{"compound": "CdBe7S5Se3", "space_group": "P3m1", "system": "+1% biaxial strain in the (0001) plane", "method": "r2SCAN", "remark": "without LO-TO splitting", "maximum zone-center phonon frequency (no LO-TO splitting) [cm-1]": 633}
{"compound": "Pd2Au8InSn", "space_group": "P-1", "method": "optB88-vdW", "D(E) averaged from about 0.4 eV below to about 0.4 eV above EF [states/eV per atom]": 0.319}